{"formula": "Ge2Au2Te5", "sg": "P-3m1, trigonal", "case": "in the Ge2Ga2Te5 lattice", "xc": "rVV10", "remark": "doubtful", "density of electronic states g(E) within roughly 0.2 eV on either side of the Fermi level [states/eV per atom]": 0.530}
{"formula": "CuCoAl", "sg": "Pmmm, orthorhombic", "xc": "DFT (LDA)", "density of electronic states g(E) within roughly 0.2 eV on either side of the Fermi level [states/eV per atom]": 0.586, "⟨vF⟩ [10⁵ m/s]": 4.695}
{"formula": "La2AsN2", "sg": "I4/mmm", "case": "at 2 GPa", "xc": "DFT (r2SCAN)", "remark": "doubtful", "density of electronic states g(E) within roughly 0.2 eV on either side of the Fermi level [states/eV per atom]": 0.842}
{"formula": "Ag3Cd", "sg": "Pnnm, orthorhombic", "case": "+1% biaxial strain parallel to (100), zero out-of-plane strain", "xc": "DFT-PBE", "density of electronic states g(E) within roughly 0.2 eV on either side of the Fermi level [states/eV per atom]": 0.290, "strain-induced change in total energy [meV atom⁻¹]": 2.081, "direction-averaged in-plane stress σip (positive for tension) [GPa]": 1.687}